{"formula": "SrAl2SiO6", "sg": "C2/c, #15", "xc": "r²SCAN", "hull distance [meV per atom]": 72, "cohesive energy of the solid [eV atom⁻¹]": 6.30, "calculated density [g/cc]": 3.37}